Calculations on Mg6Zn2TeSe2S5 (P-4m2, no. 115) with r²SCAN yield an in-plane strain for the best simple symmetry-conserving match to (001)-oriented GaAs of 2.1 %.
With r²SCAN, we obtain for Fe5Co4Al (P4/mmm, no. 123) an in-plane strain for the best simple symmetry-conserving match to (001)-oriented GaAs of 0.2 %.